When Hg2LiS4Tl in I-42m is calculated with HSE06, the formation enthalpy is -0.5 eV/atom. We ran vdW-DF-cx on AgLuTe2 in R-3m (remark: doubtful: it includes the strain energy of another functional's geometry) and found that its formation enthalpy is -0.8 eV/atom. When AuSnZr in Pnma is calculated with PBEsol, the formation enthalpy is -0.5 eV/atom. When Al6Ga2Rh in P-62m is calculated with WC (remark: doubtful: it includes the strain energy of another functional's geometry), the formation enthalpy is -0.3 eV/atom. When Mo2O8Ta in C2/m is calculated with PBEsol, the formation enthalpy is -2.3 eV/atom. When Al3B3N4P2 in P3m1 is calculated with r²SCAN+rVV10, the formation enthalpy is -0.7 eV/atom. When ordered Hf0.5Zr0.25Ti0.25Si in Pm is calculated with WC (remark: doubtful: it includes the strain energy of another functional's geometry), the formation enthalpy is -0.9 eV/atom. When Y4AgZn in P4/mmm is calculated with vdW-DF-C09, the formation enthalpy is -0.2 eV/atom. When C18H4Cl4As4S4 in P-1 is calculated with r²SCAN+D3(BJ), the formation enthalpy is 0.1 eV/atom. When ordered In0.25Ga0.25Al0.5P in R3m is calculated with PBEsol, the formation enthalpy is -0.4 eV/atom. When Cl2CrF4La in I4/mmm (spins ferromagnetic) is calculated with BLYP, the formation enthalpy is -3.0 eV/atom. When As4B2In3Sb in Imm2 is calculated with r2SCAN, the formation enthalpy is 0.1 eV/atom. We ran r2SCAN on GeLa2Sn2 in Cmcm and found that its formation enthalpy is -0.7 eV/atom. When CuIn6NiPd8 in I4/mmm is calculated with PBEsol, the formation enthalpy is -0.4 eV/atom. When AgF2Li in Pmma is calculated with r2SCAN, the formation enthalpy is -2.0 eV/atom. When GaNb4Te8 in F-43m is calculated with MACE-MPA-0 (machine-learned potential), the formation enthalpy is -0.5 eV/atom. When Hf5SSe3 in Cm is calculated with PBEsol, the formation enthalpy is -1.1 eV/atom. When AsIrZr in P4/nmm is calculated with r2SCAN, the formation enthalpy is -0.6 eV/atom. When CaZrTi2O7 in C2 is calculated with HSE06, the formation enthalpy is -3.4 eV/atom. Experiment gives CaZrTi2O7 (zirconolite, C2/c) a formation enthalpy of -3713.8 kJ/mol, or -3.4992 eV/atom (298.15 K, oxide melt solution calorimetry). We ran TM on Si2Te3 in P-31m (remark: doubtful: it includes the strain energy of another functional's geometry) and found that its formation enthalpy is 0.0 eV/atom. Experiment gives Si2Te3 (P-31c) a formation enthalpy of -0.159 eV/atom (mass spectrometry of vapour). We ran PBEsol on CuGeSm in P4/nmm (remark: not the ground state) and found that its formation enthalpy is -0.6 eV/atom. We ran PET-OMAD-S (machine-learned potential) on 1T-PdSe2 in P-3m1 and found that its formation enthalpy is -0.3 eV/atom. We ran optPBE-vdW on Cd2Hg5S4Se3 in R3m (remark: doubtful: it includes the strain energy of another functional's geometry) and found that its formation enthalpy is -0.3 eV/atom. When InPt3Sc4 in R-3m is calculated with r2SCAN, the formation enthalpy is -1.1 eV/atom.